Simulation summary

- Sn₂Co₂ZrLa (space group P-3m1): LDA computed VBM–CBM gap 0.00 eV
- Ti2ZnGa (space group P4/mmm): HSEsol computed VBM–CBM gap 0.00 eV
- MgCd2O3 (space group Immm): HSE06 computed VBM–CBM gap 1.75 eV
- Al₃RhLa₃Ge₂ (space group P-62m): HSE06 computed VBM–CBM gap 0.00 eV
- CuLaO₃ (space group R-3c), +1.2% uniaxial strain along [0001]: HSE06 computed VBM–CBM gap 0.00 eV
- B₂PSb (space group R3m): PBEsol computed VBM–CBM gap 0.27 eV
- antifluorite Na₂S (space group Fm-3m): r2SCAN computed VBM–CBM gap 3.13 eV
- Sn₂Ge₃S₂Te₃ (space group Cm), -0.5% uniaxial strain along [100]: DD-r²SCANH computed VBM–CBM gap 0.80 eV
- Al₂Y₄O (space group I4/mmm), on the lattice of Y4In2O: HSE12 computed VBM–CBM gap 0.00 eV
- BaO₃ (space group Aea2), at 5 GPa: PBE0+SOC computed VBM–CBM gap 5.67 eV
- AgPd₃Zr₂ (space group P4mm): LDA computed VBM–CBM gap 0.00 eV
- AlBa₃O (space group Pm-3m): rMS-RPBEl computed VBM–CBM gap 0.00 eV